First-principles data

| crystal | space group | method | highest spin magnetic moment among all atomic sites [μ_B] |
|---|---|---|---|
| Ag₂FeAs₂O₇ | Imma | PBE+U | 3.740 |